Computed values

formula, symmetry, system, theory, remark, result
amorphous In-Ga-Zn-O (In:Ga:Zn = 3:1:2), -, "O atom (of a hydroxyl; neighbours In at 2.13 Å (which has 5 O), In at 2.16 Å (6 O); H at 0.973 Å; 0.97 Å from the defect) at interstitial H (charge +1; as a hydroxyl; nearest metals In at 2.6 Å, In at 2.7 Å, Ga at 2.9 Å, In at 3.0 Å and Ga at 3.1 Å)", r²SCAN with a full core hole, such values missed their lab check; a learned potential made the glass, O K-edge onset energy relative to that of the same atom in the defect-free cell 2.03 eV; defect-induced shift of the same atom's O K-edge absorption centroid 0.75 eV
amorphous Ga-Zn oxide (Ga:Zn = 1:2), -, "11 non-hydroxyl O atoms (those within 4 Å of the defect) at interstitial H (charge -1; as a hydroxyl; nearest metals Ga at 2.3 Å, Zn at 2.3 Å, Zn at 2.4 Å, Zn at 2.6 Å and Zn at 2.7 Å)", r2SCAN meta-GGA, "not checked against measurements; a learned potential made the glass; metals trap two of the electrons, and in HSE06 such forms are almost never as stable as charge +1; includes a lasting rearrangement of the glass; without the cell's charged background, about 0.2 eV higher per unit of positive charge", average initial-state O 1s BE shift vs. the same atoms in the defect-free cell -0.30 eV
"a-InGaZnO₄ (low density, 4.75 g/cc)", -, "In atom (with a share of the trapped electrons; neighbours O at 2.06, 2.08 and 2.15 Å; nearest metal In at 2.77 Å; 2.06 Å from the defect) at an O vacancy holding one H (charge -1; as H on metal; the missing O was bonded to 2 In and 1 Zn; nearest metals In at 2.1 Å, In at 2.1 Å, Zn at 2.2 Å, Zn at 2.7 Å and Zn at 3.6 Å)", r2SCAN meta-GGA, "a learned potential made the glass; metals trap two of the electrons, and in HSE06 such forms are almost never as stable as charge +1", additional s electron count in the atom's sphere compared with its defect-free value 0.07
Al, Fm3̄m, "(111) cleavage through a layer of interstitial H, 7.26 H per nm² or 1 per 2 primitive cells of the plane, neutral cell, cut between atomic planes 2.30 Å apart, with H in the crystal before cleaving", r2SCAN meta-GGA, -, q_Bader(H) -1.22 e; nearest H–Al separation 1.838 Å; out-of-plane expansion at the sheet 0.19 Å
non-crystalline HfO₂ with 6.7 surface OH groups per square nanometer, -, "reaction O-[C3H9Si]* + HfCp(NMe2)3 → O-Hf(C5H5)(NMe2)2* + [C3H9Si]NMe2 (HfCp(NMe2)3 = (cyclopentadienyl)tris(dimethylamido)hafnium) at a full inhibitor layer of (dimethylamino)trimethylsilane (bound by SiMe3(NMe2) + H* → SiC3H9* + C2H7N; 2.5 per nm²), 1.19 nm² cell", rev-vdW-DF2//r²SCAN+rVV10, not checked against measurements; one patch of a glass that a learned potential made; other bonds change too; the separated products may be too high, reaction energy from the separated reactants to the separated products -0.04 eV
(2×2) phase of fcc-site O on Ir(111) at 1/4 ML coverage, -, "C atom (bonded to 3 H and Si; C-Si 1.90 Å) of intact adsorbed SiMe4, coverage 0.98 per nm²", PBEsol ΔSCF on r²SCAN+rVV10 geometries, not checked against measurements, "core-level C 1s binding-energy shift (relative to C bonded to 3 H and Si in gaseous SiMe4, after adding the adsorbate-free surface's work function) -0.92 eV"
Mg at Hf's lattice site in an m-HfO₂(001) stack between Ti₃AlC(001) electrodes, -, "2.9 Å from the electrode's outer plane at interface 1, at a site bonded to 6 O, 7.5×10¹³ per cm²", LAK, one site in one model; far spins add noise; not checked against measurements, formation energy at the electrode's Fermi level (against hcp Mg and hcp Hf) 0.45 eV
"clean (010)-oriented NiSi surface (Pnma convention, b shorter than a and c)", -, "S atom (bonded to O and 2 Cl, and to Si of the surface) of intact adsorbed SOCl2, coverage 0.89 per nm²", r²SCAN on r²SCAN+rVV10 geometries, "the thin slab distorts; the surface is metastable, as it has a lower form; at best metastable, as a reacted form is lower", "ground-state partial charge on S from Bader analysis 0.86 e; QTAIM charge of S in the presence of the core hole, including the hole's charge 0.52 e; ΔN_Bader of the adsorbate (core-hole state minus ground state, overestimates charge transfer) 1.10"
the gas-phase dissociative electron attachment e⁻ + BH(NH2) → BH⁻ + NH2, -, -, ωB97M-V//ωB97X-D3(BJ), not checked against measurements, thermochemical reaction threshold ΔE(0 K) 4.87 eV
H-covered Si(001)-2×1, -, "band of the wag of GeH2 bonded to two Si (mixed with the twist of GeH2 bonded to two Si; one mode per cell) at the reacting site before the step H* + H* → H2(g) (with both atoms from the first of two neighbouring top atoms that aren't dimerised (SiH-H and GeH-H); each site atom also has an outer H), 2.4 nm² cell", rev-vdW-DF2, -, harmonic vibrational wavenumber ν̃ 559 cm-1
single Al adatom on suspended graphene containing a triple vacancy, -, at the transition state for passing through, r²SCAN+rVV10, -, "perpendicular distance from the mid-plane of the sheet 0.01 Å; QTAIM charge of Al 2.35 e; Hirshfeld atomic spin moment, Al 0.04 Bohr magnetons; total magnetisation 1 Bohr magnetons; minimum Al–C separation 1.85 Å; ΔE_def(sheet) 1.69 eV"
the reaction MoO2(acac)2(g) + 1/3 (CH3)2NNH2(g) → Mo(s) + 1/3 CH3NCH2(g) + 11/3 CH3CHO(g) + 1/3 HCN(g) + 7/3 CO(g), -, acac: acetylacetonate, rev-vdW-DF2, "this method missed its lab check, putting depositions too far uphill", electronic contribution to the reaction energy 6.47 eV; ΔG at 200 °C with each gas at 1 bar 1.69 eV; ΔG at 300 °C with each gas at 1 bar 0.79 eV; ΔG at 400 °C with each gas at 1 bar -0.09 eV